Calculated properties

compound  symmetry  case  theory  average outward movement of the atoms coordinating the defect site [Å]  maximum host-atom displacement Δr_max [Å]
monoclinic SnGe5Te6  Pm  neutral vacant tellurium site (Vac_Te) (site 3 of 4), 24-atom simulation cell  r2SCAN meta-GGA  -0.786  3.495
SrBi2Al2O7  R32  neutral Bi vacancy, 48-atom cell  HSE06 hybrid DFT  0.282  0.323
trigonal ZrPt2S2Te4  P3m1  neutral antisite zirconium on the platinum sublattice (Zr_Pt) (next to 6 Te), 36-atom simulation cell  r2SCAN+rVV10  0.166  0.452
trigonal In2Al2P3As  P3m1  neutral vacant indium site (Vac_In) (site 2 of 2), 32-atom simulation cell  r2SCAN meta-GGA  -0.140  0.229
YGaAl2  P4/mmm  neutral Ga vacancy, 32-atom cell  r2SCAN meta-GGA  -0.025  0.040
tetragonal AgGaGeSe4  I-4  neutral vacant gallium site (Vac_Ga), 56-atom simulation cell  r2SCAN meta-GGA  -0.550  0.932
orthorhombic Fe2Pt3  Fdd2  neutral vacant platinum site (Vac_Pt) (site 2 of 2), 30-atom simulation cell  r2SCAN meta-GGA  -0.069  0.259
tetragonal SrRh2B2N  I4/mmm  neutral antisite boron on the nitrogen sublattice (B_N), 30-atom simulation cell  r2SCAN meta-GGA  0.192  0.192